HSE06 on r2SCAN geometries run on amorphous In-Zn oxide (In:Zn = 2:1), In atom (bonded to 4 O; to 5 O without the defect; 2.24 Å from the defect) at an O vacancy (charge 0; the missing O was bonded to 3 In and 1 Zn; nearest metals In at 1.2 Å, In at 2.2 Å, In at 2.4 Å, Zn at 2.6 Å and In at 3.6 Å) (remark: such values missed their lab check, which had only other elements; a learned potential made the glass; it may ionize in a larger cell) finished: C_Q (e²qQ/h) of ¹¹⁵In = -195 MHz
DFT (r2SCAN) run on amorphous indium-zinc oxide (5:1 In:Zn), In atom (bonded to 5 O at 2.07 to 2.45 Å), defect-free quenched configuration #3 (remark: such values missed their lab check, which had only other elements; a learned potential made the glass) finished: C_Q (e²qQ/h) of ¹¹⁵In = -218 MHz, asymmetry parameter η of the electric field gradient tensor = 0.85
HSE06 on r2SCAN geometries run on In-Ga-Zn oxide (amorphous, 10:1:1 metal atomic ratio), In atom (bonded to 5 O; 3.73 Å from the defect) at interstitial H (charge +1; as a hydroxyl; nearest metals In at 2.5 Å, In at 2.6 Å, In at 2.6 Å, In at 2.7 Å and In at 3.2 Å) (remark: such values missed their lab check, which had only other elements; a learned potential made the glass) finished: C_Q (e²qQ/h) of ¹¹⁵In = 250 MHz
HSE06 on r2SCAN geometries run on amorphous indium-gallium oxide (1:5 In:Ga), In atom (bonded to 6 O; 3.95 Å from the defect) at an O vacancy holding one H (charge -1; as H on metal; the missing O was bonded to 1 In and 2 Ga; nearest metals Ga at 1.3 Å, Ga at 2.0 Å, In at 2.2 Å, Ga at 3.5 Å and Ga at 3.6 Å) (remark: such values missed their lab check, which had only other elements; a learned potential made the glass; metals trap two of the electrons, and in HSE06 such forms are almost never as stable as charge +1) finished: C_Q (e²qQ/h) of ¹¹⁵In = 262 MHz
LAK on r2SCAN geometries run on amorphous In-Ga oxide (In:Ga = 3:1), In atom (neighbours O at 2.01, 2.18, 2.19, 2.31 and 2.34 Å; H at 1.86 Å; nearest metal In at 3.12 Å; 1.86 Å from the defect) at an O vacancy holding one H (charge +1; as H on metal; the missing O was bonded to 3 In and 1 Ga; nearest metals In at 2.0 Å, In at 2.1 Å, Ga at 2.1 Å, In at 2.7 Å and Ga at 3.7 Å) (remark: such values missed their lab check, which had only other elements; a learned potential made the glass) finished: C_Q (e²qQ/h) of ¹¹⁵In = -281 MHz, asymmetry parameter η of the electric field gradient tensor = 0.65
DFT (r2SCAN) run on amorphous-phase In₂O₃, In atom (bonded to 5 O at 2.06 to 2.41 Å), defect-free quenched configuration #6 (remark: such values missed their lab check, which had only other elements; a learned potential made the glass) finished: C_Q (e²qQ/h) of ¹¹⁵In = 231 MHz, asymmetry parameter η of the electric field gradient tensor = 0.10
DFT (r2SCAN) run on In-Ga-Zn oxide (amorphous, 3:1:1 metal atomic ratio), In atom (bonded to 6 O at 2.07 to 2.33 Å), defect-free quenched configuration #5 (remark: such values missed their lab check, which had only other elements; a learned potential made the glass) finished: C_Q (e²qQ/h) of ¹¹⁵In = -265 MHz, asymmetry parameter η of the electric field gradient tensor = 0.48
DFT (r2SCAN) run on amorphous indium-gallium oxide (2:1 In:Ga), In atom (bonded to 6 O at 2.10 to 2.38 Å), defect-free quenched configuration #4 (remark: such values missed their lab check, which had only other elements; a learned potential made the glass) finished: C_Q (e²qQ/h) of ¹¹⁵In = -168 MHz, asymmetry parameter η of the electric field gradient tensor = 0.64
LAK on r2SCAN geometries run on amorphous In-Ga-Zn oxide (In:Ga:Zn = 1:2:1), In atom (bonded to 6 O; 3.55 Å from the defect) at interstitial H (charge -1; as a hydroxyl; nearest metals Zn at 2.5 Å, Zn at 2.5 Å, Ga at 2.6 Å, Ga at 2.6 Å and Ga at 2.9 Å) (remark: such values missed their lab check, which had only other elements; a learned potential made the glass; metals trap two of the electrons, and in HSE06 such forms are almost never as stable as charge +1; includes a lasting rearrangement of the glass) finished: C_Q (e²qQ/h) of ¹¹⁵In = -125 MHz
LAK on r2SCAN geometries run on amorphous In-Ga-Zn oxide (In:Ga:Zn = 1:4:1), In atom (bonded to 6 O; 3.94 Å from the defect) at an O vacancy holding one H (charge +1; as H on metal; the missing O was bonded to 2 Ga; nearest metals Ga at 1.8 Å, Ga at 2.4 Å, Zn at 2.7 Å, Ga at 2.9 Å and Zn at 3.0 Å) (remark: such values missed their lab check, which had only other elements; a learned potential made the glass) finished: C_Q (e²qQ/h) of ¹¹⁵In = 257 MHz
HSE06 on r2SCAN geometries run on amorphous In-Ga oxide (In:Ga = 1:2), In atom (bonded to 6 O; to 7 O without the defect; 2.32 Å from the defect) at an O vacancy (charge 0; the missing O was bonded to 3 In and 1 Ga; nearest metals In at 1.7 Å, Ga at 2.1 Å, In at 2.3 Å, In at 2.4 Å and Ga at 3.0 Å) (remark: such values missed their lab check, which had only other elements; a learned potential made the glass) finished: C_Q (e²qQ/h) of ¹¹⁵In = 128 MHz
HSE06 on r2SCAN geometries run on amorphous indium-zinc oxide (1:1 In:Zn), In atom (neighbours O at 2.08, 2.11, 2.27, 2.28, 2.28 and 2.39 Å; nearest metal Zn at 3.12 Å; 3.11 Å from the defect) at interstitial H (charge +1; as a hydroxyl; nearest metals Zn at 2.5 Å, In at 2.6 Å, In at 2.6 Å, In at 2.7 Å and In at 3.1 Å) (remark: such values missed their lab check, which had only other elements; a learned potential made the glass; includes a lasting rearrangement of the glass; the sign means little, as η is near 1) finished: C_Q (e²qQ/h) of ¹¹⁵In = -314 MHz, asymmetry parameter η of the electric field gradient tensor = 0.98
HSE06 on r2SCAN geometries run on amorphous indium-zinc oxide (1:2 In:Zn), In atom (bonded to 5 O at 2.09 to 2.13 Å), defect-free quenched configuration #3 (remark: such values missed their lab check, which had only other elements; a learned potential made the glass) finished: C_Q (e²qQ/h) of ¹¹⁵In = 278 MHz
LAK on r2SCAN geometries run on amorphous In-Ga-Zn oxide (In:Ga:Zn = 4:1:1), In atom (bonded to 5 O; 3.96 Å from the defect) at interstitial H (charge -1; as a hydroxyl; nearest metals In at 2.5 Å, In at 2.7 Å, In at 2.8 Å, In at 3.2 Å and In at 3.3 Å) (remark: such values missed their lab check, which had only other elements; a learned potential made the glass; metals trap two of the electrons, and in HSE06 such forms are almost never as stable as charge +1; includes a lasting rearrangement of the glass) finished: C_Q (e²qQ/h) of ¹¹⁵In = -307 MHz
DFT (r2SCAN) run on In-Ga-Zn oxide (amorphous, 2:3:1 metal atomic ratio), In atom (bonded to 5 O; 3.05 Å from the defect) at an O vacancy with one H 2.9 Å away (charge -1; as H on metal; the missing O was bonded to 1 In and 2 Ga; the metals nearest to the vacant site are Ga at 1.4 Å, Ga at 1.6 Å, In at 2.2 Å, Ga at 2.8 Å and Ga at 3.5 Å) (remark: such values missed their lab check, which had only other elements; a learned potential made the glass; metals trap two of the electrons, and in HSE06 such forms are almost never as stable as charge +1; the sign means little, as η is near 1) finished: C_Q (e²qQ/h) of ¹¹⁵In = -153 MHz, asymmetry parameter η of the electric field gradient tensor = 0.98
HSE06 on r2SCAN geometries run on In-Ga-Zn oxide (amorphous, 1:1:2 metal atomic ratio), In atom (with a share of the trapped electrons; neighbours O at 2.13, 2.18, 2.24 and 2.39 Å; nearest metal Ga at 2.73 Å; 1.68 Å from the defect) at an O vacancy (charge 0; the missing O was bonded to 2 In and 1 Ga; nearest metals Ga at 1.5 Å, In at 1.7 Å, In at 2.2 Å, Ga at 3.3 Å and Ga at 3.5 Å) (remark: such values missed their lab check, which had only other elements; a learned potential made the glass) finished: C_Q (e²qQ/h) of ¹¹⁵In = -248 MHz, asymmetry parameter η of the electric field gradient tensor = 0.26